First-principles data

## Nb₂Pd₈Ga (Immm, orthorhombic)
r2SCAN meta-GGA results
interband contribution to ε_2 at 0.5 eV: 35
interband contribution to ε_2 at 0.75 eV: 32
interband contribution to ε_2 at 1 eV: 31
interband contribution to ε_2 at 1.25 eV: 32
interband contribution to ε_2 at 1.5 eV: 29
interband contribution to ε_2 at 2 eV: 33

## Rh5Sn (Cmmm)
r2SCAN meta-GGA results
interband contribution to ε_2 at 0.5 eV: 118
interband contribution to ε_2 at 0.75 eV: 99
interband contribution to ε_2 at 1 eV: 73
interband contribution to ε_2 at 1.25 eV: 65
interband contribution to ε_2 at 1.5 eV: 46
interband contribution to ε_2 at 2 eV: 27

## TiZnGaAl (Pmmm)
r2SCAN meta-GGA results
interband contribution to ε_2 at 0.5 eV: 12
interband contribution to ε_2 at 0.75 eV: 12
interband contribution to ε_2 at 1 eV: 12
interband contribution to ε_2 at 1.25 eV: 14
interband contribution to ε_2 at 1.5 eV: 18
interband contribution to ε_2 at 2 eV: 21

## Ca₂Rh₃GaGe₄ (P4̄m2, tetragonal)
r2SCAN meta-GGA results
interband contribution to ε_2 at 3 eV: 8.0
interband contribution to ε_2 at 5 eV: 7.1

## Ca₃Au₂Al₇ (R3̄m, rhombohedral)
r2SCAN meta-GGA results
interband contribution to ε_2 at 0.5 eV: 87
interband contribution to ε_2 at 0.75 eV: 50
interband contribution to ε_2 at 1 eV: 34
interband contribution to ε_2 at 1.25 eV: 29
interband contribution to ε_2 at 1.5 eV: 22
interband contribution to ε_2 at 2 eV: 19

## HfNiP (P6₃/mmc, hexagonal)
r2SCAN meta-GGA results
interband contribution to ε_2 at 0.5 eV: 19
interband contribution to ε_2 at 0.75 eV: 13
interband contribution to ε_2 at 1 eV: 11
interband contribution to ε_2 at 1.25 eV: 17
interband contribution to ε_2 at 1.5 eV: 19
interband contribution to ε_2 at 2 eV: 13

## La₂SbS (P3̄m1, trigonal)
r2SCAN+rVV10 results
interband contribution to ε_2 at 0.5 eV: 20
interband contribution to ε_2 at 0.75 eV: 24
interband contribution to ε_2 at 1 eV: 8.8
interband contribution to ε_2 at 1.25 eV: 5.3
interband contribution to ε_2 at 1.5 eV: 5.3
interband contribution to ε_2 at 2 eV: 6.2

## Sc₄Pd₄Pt₅ (I4/m, tetragonal)
r2SCAN meta-GGA results
interband contribution to ε_2 at 0.5 eV: 64
interband contribution to ε_2 at 0.75 eV: 43
interband contribution to ε_2 at 1 eV: 32
interband contribution to ε_2 at 1.25 eV: 25
interband contribution to ε_2 at 1.5 eV: 25
interband contribution to ε_2 at 2 eV: 21

## Zr₄N (Cmce, orthorhombic)
r2SCAN meta-GGA results
interband contribution to ε_2 at 3 eV: 12
interband contribution to ε_2 at 5 eV: 7.4

## Y₅In (P4/mmm, tetragonal)
r2SCAN meta-GGA results
interband contribution to ε_2 at 3 eV: 12
interband contribution to ε_2 at 5 eV: 4.4

## Ti₃IrN (Cmcm, orthorhombic)
r2SCAN meta-GGA results
interband contribution to ε_2 at 3 eV: 18
interband contribution to ε_2 at 5 eV: 10

## VSn4 (Im-3m)
r2SCAN meta-GGA results
interband contribution to ε_2 at 0.5 eV: 18
interband contribution to ε_2 at 0.75 eV: 46
interband contribution to ε_2 at 1 eV: 68
interband contribution to ε_2 at 1.25 eV: 33
interband contribution to ε_2 at 1.5 eV: 47
interband contribution to ε_2 at 2 eV: 20